{"formula": "Mg3YCa3LiSeS7", "sg": "R3m", "xc": "r2SCAN with spin-orbit coupling", "split-off energy of the valence edge in r2SCAN [eV]": 0.149, "spin splitting at the valence edge in r2SCAN [meV]": 0.000, "linear coefficient of the valence edge's spin splitting in r2SCAN [eV Å]": 0.04, "share of Rashba's pattern in the valence edge's spins in r2SCAN [%]": 0.00, "spin splitting at the conduction edge in r2SCAN [meV]": 0.000}